{"formula": "reaction Ni(iPr-dad)2(g) + 6 Al(CH3)2Cl(g) → NiAl3(s) + 3 Al(CH3)Cl2(g) + 6 CH3CCH(g) + 3/2 C2H2(g) + 4 HCN(g) + 14 H2(g)", "case": "iPr-dad: 1,4-diisopropyl-1,4-diazabutadiene", "xc": "rev-vdW-DF2", "remark": "this method missed its lab check, putting depositions too far uphill", "electronic reaction energy [eV]": 25.72, "reaction free energy with each gas at 1 bar (200 °C) [eV]": 8.47, "reaction free energy with each gas at 1 bar (300 °C) [eV]": 5.59, "reaction free energy with each gas at 1 bar (400 °C) [eV]": 2.68}
{"formula": "[Ru(C₃H₄N₂)₂(H₂O)₄]3+ cation in aqueous media", "case": "octahedral, doublet, ligand bound by 2 ring N, protonated at ring N ×2; ligand, in any protonation state: imidazole", "xc": "ωB97M-V/SMD//B3LYP-D4 with no outer waters", "Wiberg bond order from Ru to the ligand's ring N": 0.55, "lowest Wiberg bond order from Ru to water": 0.31, "highest Wiberg bond order from Ru to water": 0.33}